First-principles data

Within PBE+D3(BJ), In<sub>2</sub>SbBi (space group P4mm) (+0.75% (001) biaxial strain) is found to have a lattice constant a of 4.928 Å, a lattice constant c of 14.11 Å, a D<sub>calc</sub> of 8.146 g/cm³, an average distance from each atom to its closest neighbor of 3.076 Å, a smallest first-neighbour distance of antimony of 3.036 Å and a maximum distance from Sb to its first-shell neighbors of 3.060 Å. Within PET-OMat-S (machine-learned potential), TaBGe<sub>2</sub> (space group R3m) is found to have an elastic constant C<sub>11</sub> of 136.3 GPa, an elastic constant C<sub>12</sub> of 126.7 GPa, an elastic constant C<sub>13</sub> of 84.29 GPa, an elastic constant C<sub>33</sub> of 339.4 GPa and an elastic constant C<sub>44</sub> of 82.28 GPa. ordered Ge<sub>2.5</sub>Si<sub>0.5</sub>N<sub>4</sub> (space group R-3m) (+0.75% (11-20) biaxial strain) was studied in DFT (PBE), where its cell volume per atom equals 10 Å³ per atom. Within DFT (PBEsol), SnPbCa<sub>2</sub>O<sub>6</sub> (space group P4/mmm) (remark: doubtful) is found to have a density of states within about 0.2 eV of the Fermi energy of 0.016 states/eV per atom. WNbTa<sub>4</sub>CN<sub>5</sub> (space group Pm) (uniaxial strain ∥ [010]: +2.25%) was studied in BLYP, where its density of states within about 0.4 eV of the Fermi energy equals 0.162 states/eV per atom. Ni<sub>2</sub>MnCo<sub>2</sub>W<sub>5</sub> (space group P4/mmm) was studied in DFT (PBEsol), where its ΔH<sub>f</sub> equals 0.2 eV per atom. Within DFT (PBEsol), corundum V2O3 (space group R-3c) (-0.75% biaxial strain in the (0001) plane) is found to have a total magnetic moment per atom of 0.4 Bohr magnetons per atom. Within r2SCAN meta-GGA, GeSi11 (space group R3) (remark: without LO-TO splitting) is found to have a highest-frequency Γ mode without LO–TO splitting of 509 cm⁻¹. Experiment gives unstrained RuSrO3 (Pnma) a band gap of 0 eV (a metal, no gap). RuSrO<sub>3</sub> (space group Imma) (+0.75% (001) biaxial strain) was studied in DFT (PBE), where its calculated band-gap energy equals 0.0 eV. Pt<sub>2</sub>NaS<sub>3</sub> (space group R-3m) was studied in DFT-LDA, where its calculated direct band gap equals 0.964 eV. Within DFT (PBE), L12 Pt<sub>3</sub>Ni (-3.6% (110) biaxial strain) is found to have a density of states within about 0.4 eV of the Fermi energy of 1.390 states/eV per atom and a highest spin moment of any atom of 0.846 μ_B. ordered Mg<sub>0.625</sub>Cd<sub>0.375</sub>S (space group P-42m) was studied in DFT (PBEsol), where its cell volume per atom equals 23 Å³ per atom. Within DFT (PBEsol), ordered HgS<sub>0.625</sub>Se<sub>0.375</sub> (space group P3m1) (uniaxial strain ∥ [0001]: -0.8%) is found to have a strain energy per atom of 0.355 meV/atom and a uniaxial stress σ (positive in tension) of -0.501 GPa. thortveitite (Sc2Si2O7) (space group C2/m) (+2% biaxial strain in the (001) plane) was studied in DFT (PBE), where its maximum distance from Sc to its first-shell neighbors equals 2.247 Å and its strain along the (001) plane normal equals -1.967 %. C15b SnCu<sub>4</sub>Mg (uniaxial strain ∥ [110]: +1.5%) was studied in r2SCAN meta-GGA (remark: doubtful), where its density of states within about 0.2 eV of the Fermi energy equals 0.142 states/eV per atom. An isolated sheet of WNbTe₄ (isotropic in-plane strain of +4%) was studied in DFT (PBEsol), where its calculated band-gap energy equals 0.0 eV. zinc-blende NbN (space group F-43m) was studied in SCAN (remark: doubtful: it includes the strain energy of another functional's geometry), where its energy difference ΔE vs. the rock salt (B1) structure equals 224.4 meV/atom. Within optB88-vdW, a nanosheet of SnZrSe<sub>4</sub> (ε<sub>yy</sub> = +2%, other strain components zero, y in-plane and ⊥ shortest lattice vector) is found to have a density of states within about 0.2 eV of the Fermi energy of 0.231 states/eV per atom, a strain energy per atom of 2.347 meV/atom and a 2D uniaxial stress σ (positive in tension) of 0.955 N/m. ZnLu<sub>2</sub>S<sub>4</sub> (space group Fd-3m) was studied in PBE+D3(BJ), where its harmonic mean of the directional hole effective masses equals 0.432 m0. Within DFT (PBEsol), Ta₄Co₆RhCu (space group Cm, No. 8) (pressure: 4.5 GPa) is found to have a lattice constant a of 8.322 Å, a b-axis length of 4.735 Å, a lattice constant c of 7.622 Å, a D<sub>calc</sub> of 13.75 g/cm³, an average distance from each atom to its closest neighbor of 2.456 Å and a smallest first-neighbour distance of tantalum of 2.655 Å. Within DFT-LDA, ZnSiO3 (space group C2/m) (+3% uniaxial strain along [010]) (remark: doubtful) is found to have a harmonic mean of the directional hole effective masses of 1.786 m0. NaP<sub>2</sub>BiSe<sub>6</sub> (space group P2<sub>1</sub>) was studied in PET-OMat-S (machine-learned potential), where its arithmetic mean of the Voigt and Reuss shear moduli equals 8.76 GPa, its Hill-averaged Young's modulus equals 22.35 GPa, its ν (Hill average) equals 0.276, its longitudinal sound velocity v<sub>l</sub> (polycrystalline) equals 2.445 km s⁻¹, its v<sub>t</sub> (polycrystal) equals 1.360 km s⁻¹ and its elastic Debye temperature θ<sub>D</sub> equals 150.4 K. Experiment gives unstrained MgSiO3 (enstatite, Pbca) a band gap of 8.8 eV (300 K, normal-incidence specular reflectance). high-temperature clinoenstatite (MgSiO3) (space group C2/c) (-0.5% uniaxial strain along [100]) was studied in HSE06@PBE, where its calculated band-gap energy equals 6.4 eV. ZrSiC2 (space group P3m1) was studied in r2SCAN meta-GGA, where its lattice constant a equals 3.310 Å, its lattice constant c equals 16.85 Å, its D<sub>calc</sub> equals 4.465 g/cm³, its average distance from each atom to its closest neighbor equals 1.985 Å, its smallest first-neighbour distance of carbon equals 1.880 Å and its maximum distance from C to its first-shell neighbors equals 2.211 Å.